First-principles data

| crystal | space group | functional | remark | result |
|---|---|---|---|---|
| ScZrIr2 | Fm-3m | PBEsol | doubtful: the cell is unstable against strain in DFT | elastic constant C11 150.8 GPa; elastic constant C12 216.0 GPa; elastic constant C44 77.41 GPa |
| LaRu2Al2 intermetallic | #139 | PET-OMAD-S (machine-learned potential) | doubtful: the cell is unstable against strain in DFT | elastic constant C11 120.7 GPa; elastic constant C12 123.5 GPa; elastic constant C13 78.32 GPa; elastic constant C33 145.0 GPa; elastic constant C44 9.37 GPa |
| strontium nickelate (SrNiO3) | #186 | PET-MAD-S 1.6 (machine-learned potential) | - | elastic constant C11 170.9 GPa; elastic constant C12 58.65 GPa; elastic constant C13 8.09 GPa; elastic constant C33 251.0 GPa; elastic constant C44 -3.20 GPa |
| Cd2Be2STe3 | P3m1 | PET-MAD-S 1.6 (machine-learned potential) | doubtful: the cell is unstable against strain in DFT | elastic constant C11 16.71 GPa; elastic constant C12 81.38 GPa; elastic constant C13 31.84 GPa; elastic constant C33 114.6 GPa; elastic constant C44 13.82 GPa |
| titanium monosilicide (TiSi) | #123 | PBEsol | doubtful: the cell is unstable against strain in DFT | elastic constant C11 274.8 GPa; elastic constant C12 46.15 GPa; elastic constant C13 107.5 GPa; elastic constant C33 271.8 GPa; elastic constant C44 92.59 GPa |
| Na2ZnO2 | R-3m | PBEsol | doubtful: the cell is unstable against strain in DFT | elastic constant C11 24.07 GPa; elastic constant C12 86.34 GPa; elastic constant C13 8.74 GPa; elastic constant C33 8.28 GPa; elastic constant C44 0.45 GPa |
| Ti2MoZn3 intermetallic | #123 | SevenNet-0 (machine-learned potential) | - | elastic constant C11 129.0 GPa; elastic constant C12 159.5 GPa; elastic constant C13 120.2 GPa; elastic constant C33 192.6 GPa; elastic constant C44 45.34 GPa |
| LiBrF2 | P63/mmc | PET-MAD-S 1.6 (machine-learned potential) | doubtful: the cell is unstable against strain in DFT | elastic constant C11 42.46 GPa; elastic constant C12 21.43 GPa; elastic constant C13 20.78 GPa; elastic constant C33 139.7 GPa; elastic constant C44 -14.16 GPa |
| NaInF2Cl2 | #123 | PBEsol | doubtful: the cell is unstable against strain in DFT | elastic constant C11 127.3 GPa; elastic constant C12 2.71 GPa; elastic constant C13 12.68 GPa; elastic constant C33 91.56 GPa; elastic constant C44 -40.01 GPa |
| RbAgF2 | R-3m | PET-MAD-S 1.6+D3(BJ) (machine-learned potential) | - | elastic constant C11 15.89 GPa; elastic constant C12 16.44 GPa; elastic constant C13 28.29 GPa; elastic constant C33 83.79 GPa; elastic constant C44 -1.83 GPa |
| Ti3Pt | P63/mmc | PBEsol | doubtful: the cell is unstable against strain in DFT | elastic constant C11 70.44 GPa; elastic constant C12 325.3 GPa; elastic constant C13 109.5 GPa; elastic constant C33 249.9 GPa; elastic constant C44 24.99 GPa |
| Mg2ZrPt3 intermetallic | #123 | PBEsol | - | elastic constant C11 158.3 GPa; elastic constant C12 116.8 GPa; elastic constant C13 125.2 GPa; elastic constant C33 184.7 GPa; elastic constant C44 92.88 GPa; Drude plasma energy (mean over directions) 5.321 eV |
| PdCuSi2 | P4/mmm | MACE-MPA-0 (machine-learned potential) | doubtful: the cell is unstable against strain in DFT | elastic constant C11 136.4 GPa; elastic constant C12 126.3 GPa; elastic constant C13 117.1 GPa; elastic constant C33 205.8 GPa; elastic constant C44 -23.57 GPa |
| Ag2AuIn | F-43m | PET-MAD-S 1.6 (machine-learned potential) | - | elastic constant C11 131.1 GPa; elastic constant C12 71.55 GPa; elastic constant C13 54.30 GPa; elastic constant C33 149.6 GPa; elastic constant C44 13.04 GPa |
| HfAu2Cu intermetallic | #123 | PET-OMat-S (machine-learned potential) | - | elastic constant C11 124.5 GPa; elastic constant C12 151.4 GPa; elastic constant C13 136.2 GPa; elastic constant C33 175.0 GPa; elastic constant C44 65.73 GPa |
| AuIn intermetallic | #129 | PBEsol | doubtful: the cell is unstable against strain in DFT | elastic constant C11 70.91 GPa; elastic constant C12 59.60 GPa; elastic constant C13 40.67 GPa; elastic constant C33 203.4 GPa; elastic constant C44 -210.4 GPa |
| Ge2ZnS2Te | P3m1 | PET-OMAD-S (machine-learned potential) | doubtful: the cell is unstable against strain in DFT | elastic constant C11 82.65 GPa; elastic constant C12 49.23 GPa; elastic constant C13 18.53 GPa; elastic constant C33 34.30 GPa; elastic constant C44 -11.91 GPa |
| AgCu | Pm-3m | MACE-MPA-0 (machine-learned potential) | - | elastic constant C11 94.81 GPa; elastic constant C12 101.7 GPa; elastic constant C44 65.61 GPa |
| Nb3FeRh2 intermetallic | #123 | HSE06 | doubtful | elastic constant C11 209.4 GPa; elastic constant C12 118.5 GPa; elastic constant C13 160.5 GPa; elastic constant C33 270.8 GPa; elastic constant C44 -60.75 GPa |
| SbAlO2S | #99 | PBEsol | doubtful: the cell is unstable against strain in DFT | elastic constant C11 225.0 GPa; elastic constant C12 130.6 GPa; elastic constant C13 68.30 GPa; elastic constant C33 135.8 GPa; elastic constant C44 -13.77 GPa |
| indium tantalum fluoride InTaF6 | #166 | SevenNet-l3i5 (machine-learned potential) | - | elastic constant C11 17.79 GPa; elastic constant C12 17.30 GPa; elastic constant C13 7.83 GPa; elastic constant C33 17.25 GPa; elastic constant C44 4.35 GPa |
| HfNbMo2 intermetallic | #225 | SevenNet-0 (machine-learned potential) | - | elastic constant C11 229.6 GPa; elastic constant C12 159.1 GPa; elastic constant C44 -95.32 GPa |
| barium copper silicide BaCu3Si | #160 | PBEsol | doubtful: the cell is unstable against strain in DFT | elastic constant C11 73.20 GPa; elastic constant C12 121.2 GPa; elastic constant C13 48.90 GPa; elastic constant C33 106.9 GPa; elastic constant C44 -75.03 GPa |
| TiTaRuAl5 intermetallic | #123 | SevenNet-l3i5 (machine-learned potential) | - | elastic constant C11 130.0 GPa; elastic constant C12 134.2 GPa; elastic constant C13 97.99 GPa; elastic constant C33 146.9 GPa; elastic constant C44 25.79 GPa |
| ruthenium palladium oxide RuPdO2 | #166 | HSE06 | doubtful: the cell is unstable against strain in DFT | elastic constant C11 -163.8 GPa; elastic constant C12 523.8 GPa; elastic constant C13 181.8 GPa; elastic constant C33 622.9 GPa; elastic constant C44 61.08 GPa |
| CsBrCl2 | P63/mmc | PBEsol | - | elastic constant C11 10.70 GPa; elastic constant C12 7.45 GPa; elastic constant C13 6.66 GPa; elastic constant C33 10.33 GPa; elastic constant C44 -0.34 GPa |
| barium magnesium oxide BaMgO2 | #129 | rigid-ion Morse (force field) | doubtful: the cell is unstable against strain in DFT | elastic constant C11 119.2 GPa; elastic constant C12 133.7 GPa; elastic constant C13 30.07 GPa; elastic constant C33 163.3 GPa; elastic constant C44 25.26 GPa |
| NaScSSe | #156 | PBEsol | doubtful: the cell is unstable against strain in DFT | elastic constant C11 86.93 GPa; elastic constant C12 29.54 GPa; elastic constant C13 26.94 GPa; elastic constant C33 94.40 GPa; elastic constant C44 -11.71 GPa |
| strontium tin fluoride SrSnF6 | #166 | PBEsol+U | - | elastic constant C11 71.02 GPa; elastic constant C12 69.34 GPa; elastic constant C13 34.98 GPa; elastic constant C33 120.1 GPa; elastic constant C44 12.80 GPa |
| ZrIrAuAl intermetallic | #216 | SevenNet-l3i5 (machine-learned potential) | doubtful: the cell is unstable against strain in DFT | elastic constant C11 130.6 GPa; elastic constant C12 166.8 GPa; elastic constant C44 -295.7 GPa |
| Ge4S3Te | #160 | PET-OMAD-S (machine-learned potential) | doubtful: the cell is unstable against strain in DFT | elastic constant C11 49.06 GPa; elastic constant C12 71.26 GPa; elastic constant C13 10.46 GPa; elastic constant C33 28.08 GPa; elastic constant C44 14.24 GPa |
| strontium tellurate (SrTeO4) | #166 | PBEsol+U | doubtful: the cell is unstable against strain in DFT | elastic constant C11 157.0 GPa; elastic constant C12 177.8 GPa; elastic constant C13 88.13 GPa; elastic constant C33 212.8 GPa; elastic constant C44 97.56 GPa |